DFT results

We ran r2SCAN on ordered Mg0.5Zn0.5S0.5Se0.5 (P-4m2) (remark: without LO-TO splitting) and found that its highest phonon wavenumber at q = 0 (without LO–TO splitting) is 385 cm⁻¹.
We ran HSE06 on TaAl2AsO8 (Cmmm) (remark: without LO-TO splitting) and found that its highest phonon wavenumber at q = 0 (without LO–TO splitting) is 913 cm⁻¹.
We ran r2SCAN on Ta2W5 (R-3m) (remark: without LO-TO splitting) and found that its highest phonon wavenumber at q = 0 (without LO–TO splitting) is 206 cm⁻¹.
When In6P5As (P-4m2) is calculated with PBEsol (remark: without LO-TO splitting), the highest phonon wavenumber at q = 0 (without LO–TO splitting) is 326 cm⁻¹.